WSrN3(20-1) surface (C2/m, monoclinic) by r²SCAN -> surface energy 0.94 J/m²
Fe3Mg4SrP16O48 (P-1, triclinic) by r2SCAN+U -> calculated energy gap 3.56 eV
ScCu2YTe4 (P2/m, monoclinic) by r2SCAN+rVV10 -> elongation of the Wulff shape 1.06, Wulff shape flatness 1.99, area fraction of the dominant facet family in the Wulff shape 44 %, ⟨γ⟩_Wulff 0.349 J/m², 5 nm particle formation energy -0.882 eV/atom, sphericity of the Wulff shape 0.78
DyZrSb (I4/mmm) by r²SCAN -> mass per unit volume 8.24 g/cm^3, energy relative to competing phases -11 meV per atom, DOS(EF) 0.91 per eV per atom
SnZnAg2TeS3 (Cm, monoclinic) by HSE -> calculated Eg (direct) 0.91 eV
NaTe (Pbcn, orthorhombic) by the study of doping limits (r2SCAN+rVV10, against HSE06's band edges) -> n-type doping limit (E_CBM − EF) 0.05 eV, p-type Fermi level limit above Ev 0.13 eV
VPtO4 (I41md, tetragonal) by r2SCAN+U -> net magnetization 0.00 Bohr magnetons per atom
ZnMoO4 (P2/c) by r2SCAN+rVV10 -> enthalpy of formation -2.03 eV/atom; vs observed: ZnMoO4 (P-1): formation enthalpy -1139.7 kJ/mol
In2GeSe (I-42d, tetragonal) by r2SCAN+rVV10 -> minimum anti-site pair energy 1.50 eV
LiCu3Ru2O6 (C2/m) by r²SCAN -> bulk modulus B 129 GPa
FeMo11Si24 (C2, monoclinic) by r²SCAN -> maximum magnetic moment on an individual atom 2.02 μ_B, μ0M 0.00 T, lowest energy among non-FM spin configurations, referenced to FM -9 meV per magnetic atom
Pt5Er(21-30) surface (P6/mmm, hexagonal) by r²SCAN -> workfunction 4.47 eV